Compound  Space group  Case  Functional  Remark  Result
a-SiO2  -  one Ar atom, at the top of the barrier for crossing a ring of 7 Si and 7 O at one periodic cell's bottleneck, centred 2.2 Å from the nearest atom of the undisturbed structure, closest gas–glass contact Ar–O 2.57 Å  r²SCAN+rVV10  a learned potential made the glass  harmonic vibrational frequency of the guest's highest mode with the glass atoms frozen 250 cm-1; 2nd highest harmonic eigenfrequency of the guest with the glass immobilised 190 cm-1
aqueous cleavage of the Si-O bond of SiF2-O in the ring SiF2O(SiH2O)3 (a cluster model of SiO2) by water (helped by H3PO4)  -  plus 3 explicit H2O, etchant conc. 1 M, proceeding associatively  ωB97M-V/C-PCM//B3LYP-D4  this method missed its lab check  ΔG(separated reactants → reactant complex) at 25 °C 26.7 kJ/mol; Gibbs free energy of the first transition state (Si-O bond formation) relative to the separated reactants at 25 °C 54.1 kJ/mol; G_rel of the 1st intermediate (adduct, T = 25 °C, referenced to separated reactants) 35.5 kJ/mol; Gibbs free energy of TS2 (2 H transfers) relative to the separated reactants at 25 °C 57.0 kJ/mol; Gibbs free energy of the second intermediate (adduct) relative to the separated reactants at 25 °C 45.0 kJ/mol; ΔG‡(TS3) relative to separated reactants (Si–O scission + 2 H transfers, 25 °C) 56.0 kJ/mol
non-crystalline Ta2O5 with 4.7 surface OH groups per square nanometer  -  reaction O-H* + MoO2Cl2 → O-MoOCl2(OH)* at a full inhibitor layer of butylphosphonic acid (bound by BuPO3H2 + OH* → PC4H10O3* + H2O; 4.7 per nm²), less one molecule per cell,, 1.27 nm² surface unit cell  HSE06-D3(BJ)//r²SCAN+rVV10  not checked against measurements; a surface atom is drawn up, over an unknown barrier; one patch of a glass that a learned potential made; the reference layer relaxed to a lower form; the slab has a lower form  final-state energy with products adsorbed, relative to reactants at infinite separation -0.14 eV
amorphous InGaZnO4 with a low mass density of 4.75 g cm⁻³  -  O atom (neighbours Zn at 1.96 Å (which has 4 O), Zn at 2.01 Å (4 O), Zn at 2.09 Å (4 O), In at 2.15 Å (3 O); 3.47 Å from the defect) at an O vacancy holding one H (charge 0; as H on metal; the missing O was bonded to 1 In, 1 Ga and 1 Zn; nearest metals In at 1.8 Å, Zn at 2.0 Å, Ga at 2.3 Å, In at 3.7 Å and Zn at 4.1 Å)  LAK on r²SCAN geometries  a learned potential made the glass; this form is never the stable one in HSE06  s-projected atomic spin population (PAW sphere) 0.010 electrons; l = 1 projected spin population in the atom's PAW augmentation sphere 0.092 electrons
antipolar o-Hf0.5Zr0.5O2 (Pbca) containing 3.12% Al and 3.12% Ga on a cation basis plus compensating V_O on 1.56% of the O sublattice  -  zero pressure, one Hf15Zr15AlGaO63 SQS  HSE06 on r²SCAN+rVV10 geometries  not checked against measurements  energy relative to the polar orthorhombic Pca2_1 phase 3.8 meV per formula unit
amorphous WO3 surface bearing 4.1 OH groups per square nanometer, a model of the native oxide on W metal  -  reaction [C2H3O2]* + Ru(EtCp)2 → EtCp* + [C2H3O2]Ru(EtCp) (Ru(EtCp)2 = bis(ethylcyclopentadienyl)ruthenium) at a full inhibitor layer of acetic acid (bound by AcOH + OH* → C2H3O2* + H2O; 3.4 per nm²), at a gas pressure of 10 Pa, in a 1.46 nm² simulation cell  transition-state theory on rev-vdW-DF2//r²SCAN+rVV10  not checked against measurements; from a constrained structure, not a true saddle; one patch of a glass that a learned potential made; with estimated vibrations  lg(r_net / s⁻¹) per site, competing pathways excluded, T = 150 °C -34.2; lg(r_net / s⁻¹) per site, competing pathways excluded, T = 250 °C -27.1; lg(r_net / s⁻¹) per site, competing pathways excluded, T = 350 °C -22.2
silicon (100) surface in the 2×1 reconstruction with one hydrogen atom at each end of every dimer  -  etch step (*Si)2(*SiH)SiF + HF(g) → (*Si)(*SiH)SiF2 + *SiH (HF breaking the Si-Si back bond; biaxially strained by -2%), 1.14 nm² supercell  r²SCAN+rVV10  -  change in zero-point energy from the adsorbed reactant to the transition state -0.15 eV; zero-point correction to the barrier measured from the separated reactants -0.08 eV; vibrational zero-point correction to ΔE_ads of the unreacted molecule 0.07 eV; zero-point term in the energy of reaction, referenced to the separated reactants 0.02 eV
wurtzite ZnO  P63mc  interstitial N, charge 0, Cs symmetry, local vibrational mode: the 3rd highest of 3, in a phonon gap  r2SCAN  its lab check passed, but had no case like this  harmonic wavenumber shift Δν for ¹⁵N-for-¹⁴N substitution at the defect's nitrogen atom -2.7 cm-1; Δω_harm (¹⁶O → ¹⁸O at an O site 1.37 Å from the defect N) -6.9 cm-1
pair of neutral F and Cr atoms in vacuum  -  unrestricted formalism, lowest electronic state obtained  scalar-relativistic r²SCAN  -  2M_S at R = 0.125 Å 3; 2M_S at R = 0.15 Å 3; 2M_S at R = 0.2 Å 1; 2M_S at R = 0.25 Å 1; 2M_S at R = 0.3 Å 1; 2M_S at R = 0.35 Å 1
gas-phase reaction AlBr → Al + Br  -  -  r²SCAN-D4//PBE0-D3(BJ)  not checked against measurements  ΔH_diss(298 K) of the bond 435.9 kJ/mol
Sn adsorbed on free-standing single-layer 2H-WS2  -  -  dielectric-dependent range-separated hybrid r²SCAN  -  ground-state charge for electron chemical potential at midgap 0.00 e; most positive stable charge state 2 e; lower limit of the stable charge-state range 0.00 e
zinc-blende BP  -  substitutional germanium impurity at the boron site (Ge_{B}), defect charge of +1  HSE06 (partly with r²SCAN force constants) + T-matrix  not checked against measurements; from a small supercell, whose images affect the defect strongly  resonance frequency for phonon scattering 4.9 THz
reaction Ni(acac)2* → Ni(acac)* + acac* on Al/Ni-terminated NiAl(110) precovered with 12.2 Al per nm²  -  1.64 nm² cell, acac: acetylacetonate  harmonic transition-state theory on r²SCAN+rVV10//rev-vdW-DF2  the same calculation in rev-vdW-DF2 missed its lab check on clean surfaces' barriers; the barrier may be far too high, as the path may not begin at the reactant's lowest pose; the saddle has no imaginary mode on a rigid slab; the saddle is mainly another motion than the bond's breaking; may be too fast, as any rise to the separated fragments isn't counted  log10 of the reaction probability per gas-surface collision at 300 °C 0.0
HF-mediated Si–N bond scission in aqueous solution at a Si(OH)-NH vertex of the Si4(NH)6 cage (silicon nitride cluster model, H on the other vertices)  -  plus 3 explicit H2O, etchant conc. 1 M, proceeding associatively  PBE0-D3(BJ)/SMD//B3LYP-D4  this method missed its lab check; ωB97M-V's Si-N barriers are far below those from measured etch rates  overall free-energy barrier ΔG‡ (25 °C, largest climb from the reactants or any earlier minimum) 25.3 kJ/mol; log10 of the pseudo-first-order Eyring rate constant per bond in s⁻¹ at 25 °C and 1 mol/L etchant 8.4
non-crystalline Al2O3 with 7.2 surface OH groups per square nanometer  -  reaction [C2H3O2]* + MoOF4 → F* + [C2H3O2]MoOF3* at a full inhibitor layer of acetic acid (bound by AcOH + OH* → C2H3O2* + H2O; 5.4 per nm²), less one molecule per cell,, at a gas pressure of 10 Pa, in a 1.11 nm² simulation cell  transition-state theory on rev-vdW-DF2//r²SCAN+rVV10  not checked against measurements; an unconfirmed saddle; in the adsorbed product the ligand only bridges to the surface; one patch of a glass that a learned potential made; the product can fall back, so it assumes a further step that takes 1 s; the reference layer relaxed to a lower form; the slab has a lower form; with estimated vibrations  lg(r_net / s⁻¹) per site, competing pathways excluded, T = 250 °C -9.2; lg(r_net / s⁻¹) per site, competing pathways excluded, T = 400 °C -10.3; lg(r_net / s⁻¹) per site, competing pathways excluded, T = 550 °C -11.0
O2_i molecule in a-In-Ga-Zn-O at an In:Ga:Zn atomic ratio of 3:1:2  -  site next to a void, relaxing at q = 0 to triplet O2 with no O–metal bonds  HSE06 (relaxed in HSE06)  a learned potential made the glass; not checked against measurements, and a related check on crystals missed; one site in one model; includes a lasting rearrangement of the glass  effective Hubbard correlation energy U of the defect -0.67 eV
F interstitial in amorphous Ga2O3  -  site where it relaxes to a fluoride ion in charge state -1, F coordinated to two Ga atoms at 1.83 and 2.23 Å, EF at the CBM, relative to ½F2  HSE06  a learned potential made the glass; not checked against measurements; one site in one model  formation energy in charge state -1 -4.01 eV
the gas-phase dissociative electron attachment e⁻ + SnF4(C2H4) → SnF3(C2H4) + F⁻  -  -  ωB97M-V//ωB97X-D3(BJ)  not checked against measurements  thermochemical threshold at 0 K 1.27 eV
Si-terminated fluorite NiSi2(111) / 7 atomic planes of N-terminated rock-salt TiN(111) / Si-terminated fluorite NiSi2(111) junction  -  stack listed bottom to top, 7:12:7 surface unit cells, maximum strain 1.9%, twist between close-packed rows of successive crystals 11° then 11°, leads aligned  PBEsol  the same calculation in r2SCAN missed its lab check; an idealized interface  work of adhesion, TiN and upper NiSi2 2.51 J m-2
layered hexagonal polymorph of AlN with its layers kept planar  -  +3% biaxial strain relative to the wurtzite phase's (0001) plane  r2SCAN  not checked against measurements  a-axis length 3.200 Å; c-axis length 4.257 Å
bare RuAl(110)  -  C atom (bonded to 3 H and Al, and to Ru of the surface; one of 2 alike) of intact adsorbed AlMe3, coverage 1.00 per nm²  r²SCAN+rVV10  -  smallest bonded C–H distance 1.09 Å; longest C–H bond 1.11 Å; r(C-Al) 2.13 Å; length of the C-Ru bond to the substrate 2.33 Å; vertical distance above the highest heavy atom of the adsorbate-free surface 2.5 Å
As1 Ga1  F-43m  ordered alloy formed by replacing 1 out of every 8 Ga atoms with Be, neutral Ga7BeAs8 supercell, space group F-43m, (111)[11-2] shear, all other stress components relaxed  r2SCAN  -  stored elastic energy under 21% shear deformation 85.7 meV/atom; stored elastic energy under 24.5% shear deformation 112.9 meV/atom; stored elastic energy under 28% shear deformation 142.3 meV/atom; stored elastic energy under 31.5% shear deformation 173.5 meV/atom; stored elastic energy under 35% shear deformation 206.0 meV/atom; stored elastic energy under 38.5% shear deformation 239.2 meV/atom
pair of neutral He and F atoms in vacuum  -  lowest state found, impact parameter b = 0, vs. Ecm  scalar-relativistic ωB97M-V  not checked against measurements  apsis of the collision at 1000 eV 0.1308 Å; apsis of the collision at 3000 eV 0.0605 Å
N on O's site in a stack of monoclinic ZrO2(010) between TiN(001) electrodes  -  3.4 Å from the electrode's outer plane at interface 1, in the monoclinic ZrO2, at a site bonded to 1 Ti + 2 Zr, 9.2×10¹³ per cm²  HSE06  one site in one model; the defect moves or rebonds away from this site; includes a wider rearrangement of the stack; not checked against measurements  defect formation energy, EF set by the metal electrode, μ from the total energies of the N2 and O2 molecules 2.94 eV